With r2SCAN, we obtain for Ga4AlInN2As4 in P1 a mean distance from In to its nearest neighbour of 2.175 Å.
Calculations on B2 CoAl in Pm-3m with PET-OMat-S (machine-learned potential) yield a highest zone-centre vibration of the computed cell of 382.9 cm⁻¹.
With WC, we obtain for Sc2InC in R-3m a volume of 18 Å³ per atom.
Calculations on Mo3SSe4Te in Cm (ε_biax = -3.6% in the (100) plane, all other strains zero) with DSH yield a calculated band gap of 1.2 eV.
Calculations on CoPtSi2 in Pmc2_1 with AM05 yield a volume of 13 Å³ per atom.
Calculations on AlGa2PAs2 in I-4m2 with PET-OMat-S+D3(BJ) (machine-learned potential) yield a highest zone-centre vibration of the computed cell of 390.7 cm⁻¹.
Calculations on 1T-VTe2 in P-3m1 with HSE06+D3(BJ) yield a density of states within about 0.4 eV of the Fermi level of 0.380 states/eV per atom, a spin polarisation near the Fermi level of 38.76 % and a largest spin moment on one atom of 1.841 μB.
With TASK, we obtain for ordered Cd0.5Hg0.5S in R3m a calculated band gap of 1.1 eV.
Calculations on Li3TaO4 in I-42m (with the lattice vectors of Li3VO4) with r2SCAN (remark: without LO-TO splitting) yield a top optical phonon of 856 cm⁻¹.
With r2SCAN, we obtain for Ag2TeI4 in I4/m (+1.6% biaxial strain in the (100) plane) (remark: without LO-TO splitting) a top optical phonon of 131 cm⁻¹.
With PET-OMAD-S (machine-learned potential), we obtain for TlO in I4/mmm a volume of 20 Å³ per atom.
Calculations on Sn2GeSiO8 in C2/m with AM05 yield a mean electron mass of 0.23 electron masses.